Simulation summary

When a surface Ru atom (bonded to 9 Ru, and to N and Zr of the adsorbate; 0.2 Å above the adsorbate-free surface's top heavy atom; one of 2 alike) beside intact adsorbed Zr(NEtMe)4 on adsorbate-free Ru(0001) (surface coverage 0.63 nm⁻²) is calculated with r²SCAN on r²SCAN+rVV10 geometries, the Bader charge of Ru (ground state) is -0.06 e and the Bader charge of Ru (with the core hole, counting its charge) is -0.31 e.